Simulation summary

compound	symmetry	theory	result
CuPbTe<sub>3</sub>Y	No. 63	r2SCAN+rVV10	density-of-states mass of conduction electrons 1.2 m0; conduction-band effective DOS at 300 K 3.2e+19 cm^-3; energy distance from the lowest conduction band to the next 0.25 eV; valence-band hole effective mass 0.56 m0; m<sub>h</sub>* (DOS) 0.80 m0; effective density of states in the valence band at 300 K 1.8e+19 cm^-3
CsPt2Se3	R-3m	r2SCAN+rVV10	density-of-states mass of conduction electrons 0.98 m0; conduction-band effective DOS at 300 K 2.4e+19 cm^-3; energy distance from the lowest conduction band to the next 0.56 eV; valence-band hole effective mass 1.8 m0; m<sub>h</sub>* (DOS) 7.4 m0; effective density of states in the valence band at 300 K 5e+20 cm^-3
CaMoO<sub>6</sub>Se	No. 2	r2SCAN	density-of-states mass of conduction electrons 6.5 m0; conduction-band effective DOS at 300 K 4.1e+20 cm^-3; energy distance from the lowest conduction band to the next 0.01 eV; valence-band hole effective mass 7.5 m0; m<sub>h</sub>* (DOS) 9.2 m0; effective density of states in the valence band at 300 K 7e+20 cm^-3
CaFeLaO<sub>4</sub>	No. 20	r2SCAN+U	density-of-states mass of conduction electrons 8.5 m0; conduction-band effective DOS at 300 K 6.3e+20 cm^-3; splitting between the lowest CB and the next like-spin CB 0.00 eV; valence-band hole effective mass 0.94 m0; m<sub>h</sub>* (DOS) 2.2 m0; effective density of states in the valence band at 300 K 8.4e+19 cm^-3
K2LaAtO6	Fm-3m	r2SCAN	density-of-states mass of conduction electrons 0.91 m0; conduction-band effective DOS at 300 K 2.2e+19 cm^-3; energy distance from the lowest conduction band to the next 4.38 eV; valence-band hole effective mass 2.6 m0; m<sub>h</sub>* (DOS) 11 m0; effective density of states in the valence band at 300 K 8.7e+20 cm^-3
Ba<sub>2</sub>Sb<sub>2</sub>Sr	No. 164	r2SCAN+rVV10	density-of-states mass of conduction electrons 0.63 m0; conduction-band effective DOS at 300 K 1.2e+19 cm^-3; energy distance from the lowest conduction band to the next 1.09 eV; valence-band hole effective mass 0.40 m0; m<sub>h</sub>* (DOS) 0.57 m0; effective density of states in the valence band at 300 K 1.1e+19 cm^-3
GaNaO<sub>5</sub>W	No. 15	r2SCAN	density-of-states mass of conduction electrons 1.1 m0; conduction-band effective DOS at 300 K 2.9e+19 cm^-3; energy distance from the lowest conduction band to the next 0.19 eV; valence-band hole effective mass 4.0 m0; m<sub>h</sub>* (DOS) 4.5 m0; effective density of states in the valence band at 300 K 2.4e+20 cm^-3
C<sub>13</sub>H<sub>12</sub>N<sub>2</sub>O<sub>3</sub>	No. 2	r2SCAN+rVV10	density-of-states mass of conduction electrons 4.1 m0; conduction-band effective DOS at 300 K 2.1e+20 cm^-3; energy distance from the lowest conduction band to the next 0.37 eV; valence-band hole effective mass 13 m0; m<sub>h</sub>* (DOS) 7.7 m0; effective density of states in the valence band at 300 K 5.4e+20 cm^-3
BrCLaN<sub>2</sub>	No. 11	r2SCAN	density-of-states mass of conduction electrons 3.1 m0; conduction-band effective DOS at 300 K 1.3e+20 cm^-3; energy distance from the lowest conduction band to the next 0.16 eV; valence-band hole effective mass 5.5 m0; m<sub>h</sub>* (DOS) 11 m0; effective density of states in the valence band at 300 K 8.6e+20 cm^-3
Fr2NaYCl6	Fm-3m	r2SCAN+rVV10	density-of-states mass of conduction electrons 4.5 m0; conduction-band effective DOS at 300 K 2.4e+20 cm^-3; energy distance from the lowest conduction band to the next 0.00 eV; valence-band hole effective mass 2.5 m0; m<sub>h</sub>* (DOS) 9.5 m0; effective density of states in the valence band at 300 K 7.4e+20 cm^-3
Ca<sub>2</sub>CrF<sub>6</sub>	No. 136	r2SCAN+U	density-of-states mass of conduction electrons 2.3 m0; conduction-band effective DOS at 300 K 8.8e+19 cm^-3; splitting between the lowest CB and the next like-spin CB 0.00 eV; energy distance to the bottom of the conduction band of opposite spin 0.78 eV; m<sub>h</sub>* (DOS) 30 m0; effective density of states in the valence band at 300 K 4.1e+21 cm^-3
Ca<sub>6</sub>N<sub>5</sub>Ni	No. 193	r2SCAN	density-of-states mass of conduction electrons 5.6 m0; conduction-band effective DOS at 300 K 3.3e+20 cm^-3; splitting between the lowest CB and the next like-spin CB 0.00 eV; valence-band hole effective mass 4.9 m0; m<sub>h</sub>* (DOS) 4.0 m0; effective density of states in the valence band at 300 K 2e+20 cm^-3